{"formula": "reaction TaH2(NH2)Cp2* → TaH2Cp2* + NH2* on N-terminated ε-TaN(10-11)", "xc": "rev-vdW-DF2", "remark": "the barrier may be too low, as DFT didn't follow the whole path", "d(Ta–N) at the transition state for the bond being cleaved [angstrom]": 3.51, "rigid-slab imaginary frequency at the first-order saddle point, given as a positive number [1/cm]": 77, "transition-state net Bader charge of the adsorbate [e]": -0.80, "zero-point energy contribution to the forward activation barrier [eV]": -0.08}